Calculated properties

compound	system	method	remark	stable charge with the Fermi level at the VBM of 4H-SiC [e]	stable charge with the Fermi level at the CBM of 4H-SiC [e]
interstitial oxygen close to the interface of SiO$_{2}$ with the (1$\bar{1}$00) face of 4H-SiC	0.0 Å deep in the 4H-SiC at interface 2, +1 charge state bonded to 1 C + 1 Si, -2 charge state bonded to 2 Si	HISS	one site in one model; shallow levels aren't counted; the defect moves or rebonds away from this site	0.00	-2